CoPd3Au2Sn8 (space group Pm, monoclinic) by HSE06 => density of states within about 0.4 eV of the Fermi level 0.307 states/eV per atom
9R-BaRuO3 (space group R-3m), +1% biaxial strain in the (0001) plane by PBEsol => density of states within about 0.4 eV of the Fermi level 0.601 states/eV per atom, energy relative to the unstrained cell 1.602 meV/atom, mean in-plane stress, positive in tension 2.187 GPa
V3Cr4 (space group R-3, rhombohedral), at a pressure of 5 GPa by LDA => density of states within about 0.4 eV of the Fermi level 0.839 states/eV per atom
Ba4ZrTaRu2O12 (space group R-3m, rhombohedral), +1% biaxial strain parallel to (0001), zero out-of-plane strain by r²SCAN => density of states within about 0.4 eV of the Fermi level 0.226 states/eV per atom, spin polarisation near the Fermi level -99.22 %, largest spin moment on one atom 0.958 μB, energy relative to the unstrained cell 2.609 meV/atom, mean in-plane stress, positive in tension 2.822 GPa